Calculated properties

PBEsol at r²SCAN's lattice run on β-silicon nitride [P63/m, No. 176], B dopant on a Si site paired with a missing N atom, defect charge 0, Cs point symmetry finished: mean distance from B to 3 N neighbours (for the defect's B) = 1.487 Å
PBEsol at r²SCAN's lattice run on alpha-gallium nitride, B dopant on a Ga site paired with a F dopant on a N site, defect charge +2, Cs point symmetry finished: mean distance from B to 3 N neighbours (for the defect's B) = 1.529 Å, mean distance from F to 3 Ga neighbours (for the defect's F) = 2.102 Å
r2SCAN meta-GGA run on w-aluminum nitride, B dopant on an Al site paired with an O dopant on a N site, defect charge +1, Cs point symmetry finished: mean distance from B to 3 N neighbours (for the defect's B) = 1.534 Å, mean distance from O to 3 Al neighbours (for the defect's O) = 1.837 Å, net spin moment = 0 μB